Computed values

1. Zn2Hg2SSeTe2 in Pmm2: PET-OMat-S (machine-learned potential) formation energy referenced to the P-4m2 phases of Zn4SSeTe2 and Hg4SSeTe2 14.72 meV atom⁻¹